Platinum diffusing by the vacancy mechanism in hexagonal N1 Nb1 (space group P-6m2) (on N's site, paired with a vacancy of N) was studied in optB86b-vdW on r2SCAN geometries (remark: not checked against measurements), where its solute–vacancy binding energy (positive = attractive) equals 0.78 eV.
Silicon diffusing by the vacancy mechanism in cubic C1 Hf1 (space group Fm-3m) (on Hf's site, paired with a vacancy of Hf) was studied in optB86b-vdW on r2SCAN geometries (remark: not checked against measurements), where its solute–vacancy binding energy (positive = attractive) equals 1.72 eV.
The antimony–vacancy pair moving on the titanium sublattice in tetragonal C1 N1 Ti2 (space group I4$_1$/amd) (an ordered alloy) was studied in PBEsol on r2SCAN geometries (remark: not checked against measurements), where its solute–vacancy binding energy (positive = attractive) equals 0.44 eV.
Within optB86b-vdW on r2SCAN geometries, Os migration by the vacancy mechanism in TaN (space group P-6m2) (on Ta's site, paired with a vacancy of Ta) (remark: not checked against measurements) is found to have a solute–vacancy binding energy (positive = attractive) of 1.68 eV.
Hf migration by the vacancy mechanism in RhSi (space group Pnma) (on Rh's site, paired with a vacancy of Rh, axes b < a < c) was studied in PBEsol on r2SCAN geometries (remark: not checked against measurements; may not be converged with the cell's size), where its solute–vacancy binding energy (positive = attractive) equals 0.48 eV.
Within r2SCAN meta-GGA, chromium diffusing by the vacancy mechanism in cubic Ni3 Si1 (space group Pm-3m) (on Ni's site, paired with a vacancy of Ni) (remark: not checked against measurements) is found to have a solute–vacancy binding energy (positive = attractive) of 0.02 eV.
Within RPBE on r2SCAN geometries, manganese diffusing by the vacancy mechanism in hexagonal Al1 C1 Ta2 (space group P6$_3$/mmc) (on Al's site, paired with a vacancy of Al) (remark: not checked against measurements) is found to have a solute–vacancy binding energy (positive = attractive) of -0.10 eV.
Within optB86b-vdW on r2SCAN geometries, sodium diffusing by the vacancy mechanism in trigonal Al3 Ni2 (space group P-3m1) (on Al's site, paired with a vacancy of Al) (remark: not checked against measurements; the host rearranges differently round the pair and the lone vacancy) is found to have a solute–vacancy binding energy (positive = attractive) of 1.26 eV.
Tungsten diffusing by the vacancy mechanism in cubic Mo3 Si1 (space group Pm-3n) (on Mo's site, paired with a vacancy of Mo) was studied in optB86b-vdW on r2SCAN geometries (remark: not checked against measurements), where its solute–vacancy binding energy (positive = attractive) equals 0.04 eV.
Within PBEsol on r2SCAN geometries, hafnium diffusing by the vacancy mechanism in tetragonal N3 Nb4 (space group I4/mmm) (on Nb's site, paired with a vacancy of Nb) (remark: not checked against measurements) is found to have a solute–vacancy binding energy (positive = attractive) of 0.09 eV.
Within r2SCAN meta-GGA, vanadium diffusing by the vacancy mechanism in orthorhombic Ir1 Si1 (space group Pnma) (on Ir's site, paired with a vacancy of Ir, axes b < a < c) (remark: not checked against measurements) is found to have a solute–vacancy binding energy (positive = attractive) of 0.15 eV.
Vanadium diffusing by the vacancy mechanism in cubic Ru1 Si1 (space group Pm-3m) (on Si's site, paired with a vacancy of Si) was studied in PBEsol on r2SCAN geometries (remark: not checked against measurements; the lone guest isn't fully relaxed; a moment differs between the k-meshes), where its solute–vacancy binding energy (positive = attractive) equals 0.11 eV.